Computed values

Crystal & Case & Theory & Remark & Result \\
\hline
the reaction Co(tmeda)Cl2(g) + 6 SiHCl3(g) → CoSi(s) + tmeda(g) + 5 SiCl4(g) + 3 H2(g) & tmeda: tetramethylethylenediamine & ωB97M-V with measured sublimation enthalpies and rev-vdW-DF2's formation energy of the solid & this method missed its lab check & reaction enthalpy at 298 K -1.42 eV \\
the gas-phase dissociative ionization e⁻ + YCl3(C2H4) → YCl3⁺ + C2H4 + 2 e⁻ & - & ωB97M-V//ωB97X-D3(BJ) & not checked against measurements & thermochemical reaction threshold ΔE(0 K) 11.41 eV \\